First-principles data

1. bare anatase TiO2(101), reaction AlMe2* → AlMe* + Me* (further dissociation; following AlMe3 → AlMe2* + Me*; the grafted Al is bonded to two O of the surface), 1.16 nm² cell: rev-vdW-DF2//r2SCAN+rVV10 (remark: not checked against measurements) reaction energy (negative = exothermic) 0.64 eV, ΔE to the best-site product found 0.29 eV
2. amorphous indium gallium oxide with an atomic In:Ga ratio of 1:5, O atom (bonded to 3 Ga; 2.94 Å from the defect) at an O vacancy (charge 0; the missing O was bonded to 3 Ga; nearest metals Ga at 1.4 Å, Ga at 1.6 Å, Ga at 2.8 Å, Ga at 3.2 Å and Ga at 3.4 Å): r²SCAN (remark: such values missed their lab check; a learned potential made the glass) ¹⁷O C_Q 5.94 MHz, asymmetry parameter η of the electric field gradient tensor 0.73
3. α-Al2O3 (R-3c), C on Al's site next to Si on Al's site, charge -1, spin 1/2, about C1 symmetry, nucleus: O with 3 Al at 1.76 to 1.84 Å, 2.29 Å from the atom with the most spin: HSE a_iso(¹⁷O) -73.7 MHz, electron–nuclear dipolar coupling constant T for ¹⁷O (A∥ = A_iso + 2T) -16.1 MHz, ¹⁷O quadrupole coupling constant 3.05 MHz, ηQ 0.58, Voronoi spin population of the atom 0.093 electrons, s-projected spin magnetization within the atom's PAW sphere 0.009 electrons
4. Si-O bond cleavage in Si(C6H5)(OH)2-OSiH3 by HF2⁻ in water (cluster model of a low-k film or silane monolayer), 3 added explicit waters, c(etchant) = 1 mol/L, along the associative path: ωB97M-V/SMD//B3LYP-D4 (remark: this method missed its lab check) product complex (PC) electronic energy relative to infinitely separated reactants -68.7 kJ mol⁻¹
5. amorphous phase of InGaZnO4 (3 K/ps quench), Zn atom (with a share of the trapped electrons; neighbours O at 1.96, 2.21 and 2.31 Å; nearest metal Zn at 2.53 Å; 1.57 Å from the defect) at an O vacancy with one H 3.4 Å away (charge -1; as H on metal; the missing O was bonded to 2 Ga and 2 Zn; the metals nearest to the vacant site are Zn at 1.3 Å, Zn at 1.6 Å, Ga at 2.3 Å, In at 2.8 Å and Ga at 3.2 Å): LAK on r2SCAN geometries (remark: such values missed their lab check; a learned potential made the glass; it may ionize in a larger cell; metals trap two of the electrons, and in HSE06 such forms are almost never as stable as charge +1) ⁶⁷Zn quadrupolar coupling constant C_Q -30.5 MHz, asymmetry parameter η of the electric field gradient tensor 0.20
6. amorphous 5:1:3 indium-gallium-zinc oxide, O atom (bonded to 1 In, 1 Ga and 2 Zn; 3.16 Å from the defect) at an O vacancy holding one H (charge -1; as H on metal; the missing O was bonded to 2 In and 2 Zn; nearest metals Zn at 1.7 Å, Zn at 2.0 Å, In at 2.3 Å, In at 2.4 Å and Ga at 3.5 Å): LAK on r2SCAN geometries (remark: such values missed their lab check; a learned potential made the glass; it may ionize in a larger cell; metals trap two of the electrons, and in HSE06 such forms are almost never as stable as charge +1) ¹⁷O C_Q -3.33 MHz
7. cubic SrTiO3 (Pm-3m) with H on 1.23% of the O sites (6.2×10²⁰ cm⁻³), periodic array of neutral dopants, at the undoped r2SCAN lattice, no spin-orbit coupling: r²SCAN (remark: the same calculation in HSE06 missed its lab check) calculated Δ(EC − EV) on doping for the host-like band edges 0.094 eV
8. rutile TiO2 codoped with 1 Sb_Ti and 1 N_O per 16 f.u., lowest-energy arrangement identified, zero stress, space group Cm (No. 8), axes of the ideal rutile cell with a ≤ b: GGA-PBEsol (remark: not checked against measurements; functionals disagree on whether it's polar; undoped rutile TiO2 comes out much too soft; includes local shifts around the defects) mean Ti polar displacement ⟨ua⟩ 0.008 Å, mean polar off-centring of titanium along the b axis 0.008 Å, polar displacement parallel to c averaged over titanium sites 0.031 Å
9. baddeleyite-type hafnium(IV) oxide, nitrogen–strontium defect pair (NO–SrHf), lowest formation energy configuration for each q: DD-r2SCAN (remark: the supercell may bias an open shell's anisotropy; not checked against measurements) lowest principal value of the elastic dipole tensor for q = +2, EF = E_VBM (positive = expansive) 11.0 eV, intermediate principal value of the elastic dipole tensor (positive = expansive) for charge state +2, Fermi level at the VBM 19.5 eV, largest eigenvalue of the defect force-dipole tensor at charge +2, with the Fermi level at the valence band edge (positive when the defect expands the lattice) 22.4 eV
10. S_C with added H near the interface of SiO2 on the 4H polytype of SiC, (11-20) face, interface 1, 2.2 Å inside the 4H-SiC: HISS (remark: one site in one model; includes a wider rearrangement of the stack; the same calculation in HSE06 missed its lab check) defect level (+2/+1) above EV of 4H-SiC 0.48 eV
11. wurtzite AlN (P63mc), B on Al's site next to Zr on Al's site, charge 0, spin 1/2, about C1 symmetry, nucleus: Al with 4 N at 1.89 to 1.91 Å, 5.31 Å from the atom with the most spin: HSE (remark: the sign means little, as η is near 1) ²⁷Al CQ -1.31 MHz, ηQ 0.94
12. 4H-carborundum, sulfur–vacancy defect pair (SC–VC), 4H polytype, charge +1, spin 1/2, on the hexagonal site of C and the quasi-cubic site of C, about Cs symmetry, nucleus: Si with 4 C at 1.87 to 1.90 Å, 3.07 Å from the atom with the most spin, mean of 2 alike: DD-PBE0 on HSE06 geometries Voronoi spin population of the atom 0.013 electrons
13. solid Zr(C7H15N2O)4 (C7H15N2O has SMILES CCN(C)C([O-])=NC(C)C), molecular crystal, space group P21/c, Z = 4 in the primitive cell, hypothetical structure based on the Hf analogue: r2SCAN+rVV10//rev-vdW-DF2 (remark: the same calculation in rev-vdW-DF2 missed its lab check on differences between like compounds) static-lattice sublimation energy 188.4 kJ mol⁻¹, Δ_subH at 298 K (approximated by static Δ_subE − 2RT) 183.4 kJ mol⁻¹
14. wurtzite gallium mononitride, interstitial boron (B_i), charge state +1: r²SCAN on-site force constant of B along the softest direction 3.9 eV/Å², intermediate principal on-site spring constant k_mid of boron 3.9 eV/Å², on-site IFC of B (stiffest axis) 85.5 eV/Å²
15. hafnium zirconate (HfZrO4) (Pc, monoclinic), carbon incorporated on the oxygen sublattice (CO), 2Hf+2Zr-coordinated O site (mean 2.19 Å), net spin polarization 1 μB in the -1 charge state and 0 μB in the -2 charge state: r²SCAN (remark: one charge is never the lowest (negative U); the host also self-traps holes; such values missed their lab check) emission linewidth at 0 K for hole capture by the -2 charge state 0.48 eV
16. Ru(0001) (clean), band of the C-H stretch of CH2 bonded to C and two Ru (the higher in wavenumber of 2 such; 2 modes per cell) at the reacting site after the step Et* → CH2=CH2* + H* (earlier: Et is adsorbed alone), 1.0 nm² surface cell: r2SCAN+rVV10 (remark: the product may have lower forms) mean bond distance of the stretching bonds 1.088 Å, bond-projected interatomic force constant in Cartesian coordinates 31.6 eV/Å²
17. reaction SiH4* → SiH3* + H* on Co/Si-terminated CoSi(100) precovered with 1.9 (EtCp) per nm², supercell area of 1.56 nm²: harmonic transition-state theory on optB88-vdW//rev-vdW-DF2 (remark: the same calculation in rev-vdW-DF2 missed its lab check on clean surfaces' barriers; it may split as it lands; the saddle has no imaginary mode on a rigid slab; the saddle is mainly another motion than the bond's breaking) log10 of the rate constant of the forward reaction in s⁻¹ at 200 °C 10.9, log10 of the rate constant of the forward reaction in s⁻¹ at 300 °C 11.1, log10 of the rate constant of the forward reaction in s⁻¹ at 400 °C 11.2
18. amorphous 1:2:1 indium-gallium-zinc oxide, Zn atom (neighbours O at 1.85, 1.90 and 2.00 Å; nearest metal Zn at 2.82 Å; 2.08 Å from the defect) at an O vacancy (charge +2; the missing O was bonded to 2 Ga and 1 Zn; nearest metals Zn at 2.1 Å, Ga at 2.3 Å, Ga at 2.9 Å, Ga at 3.0 Å and Zn at 3.7 Å): HSE06 on r2SCAN geometries (remark: such values missed their lab check; a learned potential made the glass; the sign means little, as η is near 1) ⁶⁷Zn quadrupolar coupling constant C_Q 44.1 MHz, asymmetry parameter η of the electric field gradient tensor 0.93
19. bilayer of α-In2Se3-type In2Te3 (fourfold side down) sliding from AbBcA BcCaB to AbBcA CaAbC stacking, atomic planes listed from the bottom, A/B/C for anions and a/b/c for cations: r2SCAN+rVV10 (remark: not checked against measurements) magnitude of ΔV across a lone α-In2Se3-type In2Te3 layer on this lattice 1.005 V
20. reaction 4/3 Al(C2H5)3(g) + NiCp(NO)(g) → NiAl(s) + 1/3 AlCp(g) + 2/3 CpH(g) + 4 C2H4(g) + 5/3 H2(g) + NO(g): CCSD(T) with measured sublimation enthalpies and rev-vdW-DF2's formation energy of the solid enthalpy of reaction at 298 K 2.80 eV
21. wurtzite Zn0.67Mg0.33O with Sc on 8.33% of the cation sites and compensating vacancies on 4.17% of the cation sites, stress-free, one quasi-random Zn26Mg16Sc4O48 cell, single domain: GGA-PBEsol (remark: the same calculation in r2SCAN+rVV10 missed its lab check; functionals disagree widely) piezoelectric strain coefficient d33,f of a laterally clamped film, along c 18.30 pm/V
22. reaction Co(iPr-dad)* → Co(CH3CH(CH3)NCHCNCH(CH3)CH3)* + H* on Co/Si-terminated CoSi2(110), iPr-dad: 1,4-diisopropyl-1,4-diazabutadiene: rev-vdW-DF2 (remark: this method puts whole depositions too far uphill) reaction energy at infinite separation of the adsorbed species 0.25 eV
23. one H2S molecule on free-standing graphene with a six-atom hole (one ring): rev-vdW-DF2 on r2SCAN+rVV10 geometries (remark: r2SCAN+rVV10 missed its lab check on the few such cases measured; one such state, which may not be the lowest) dissociative chemisorption energy with respect to the gas-phase reference -9.71 eV
24. bilayer of GaSe-type GaInS2 (S-In-Ga-S from the bottom) on GaSe-type GaInS2 (S-Ga-In-S from the bottom) midway between AbbA BccB and AbbA CaaC stacking, atomic planes listed from the bottom, A/B/C for anions and a/b/c for cations: LDA (remark: not checked against measurements) energy difference ΔE from the AbbA BccB stacking order 14.64 meV per unit cell, van der Waals gap (distance between facing atomic planes) 3.012 Å